First-principles data

aluminum oxyhydroxide in Pmn2_1; r2SCAN+D4; theoretical band gap: 6.96 eV